Q: What does ωB97M-V/SMD//B3LYP-D4 with no outer waters give for aqueous [Ba(C6H6O7)(H2O)8] (distorted bicapped square antiprismatic, singlet, ligand bound by 1 alcohol OH and 1 carboxyl O, protonated at carboxyl O and coordinated alcohol O; ligand, in any protonation state: citrate)?
A: The IAO net charge q(Ba) is 1.81 e, the net IAO charge of the citrate ligand is -1.68 e, the average IAO charge per water ligand is -0.02 e and the net atomic charge of the most positive H from IAO population analysis is 0.431 e.